Calculated properties

We ran ωB97M(2) with measured sublimation enthalpies and rev-vdW-DF2's formation energy of the solid on the reaction 3 Ir(acac)3(g) + 10 SiH3Cl(g) → Ir3Si5(s) + 9/2 CH3CHCH2(g) + 5 SiCl2(g) + 9 CH2CO(g) + 9/2 C2H4(g) + 9/2 CO2(g) + 15 H2(g) (acac: acetylacetonate) (remark: the same calculation in ωB97M-V missed its lab check) and found that its reaction enthalpy at 298 K is 16.96 eV.